Li2SrGeSe4 [I-42m], at 1 GPa by LDA => CBM effective mass 0.34 m_e
trigonal BaPb2Te3 [P-3m1, no. 164], -1% (0001) biaxial strain by rMS-RPBEl => CBM effective mass 0.20 m_e
monoclinic Cd6S2Se3Te [Pm, no. 6], uniaxial [001] strain of +1.6% by PBEsol+D3 => CBM effective mass 0.06 m_e
monoclinic YCuSn2S4 [P2/m, no. 10] by EV93 => CBM effective mass 0.68 m_e
orthorhombic Mg2La3AlO8 [Amm2, no. 38] by PBEsol => CBM effective mass 0.67 m_e
C4H5N3O5 [P-1], at 1 GPa by rVV10 (remark: doubtful) => CBM effective mass 5.39 m_e
trigonal PbCd3SSe3 [P3m1, no. 156] by PBEsol => CBM effective mass 0.22 m_e
orthorhombic Rb8AgAuBr6 [Immm, no. 71], constrained to the Cs8AgAuBr6 lattice by r2SCAN => CBM effective mass 0.61 m_e